Computed values

| compound | symmetry | system | method | remark | shortest Cd–Cd distance [Å] |
|---|---|---|---|---|---|
| cadmium palladium silicide CdPd7Si4 | P1, no. 1 | closely spaced dopants | r2SCAN meta-GGA | doubtful: the cells may differ in a second way, such as a distortion that only some of them made, so their differences needn't come from the stated change | 2.824 |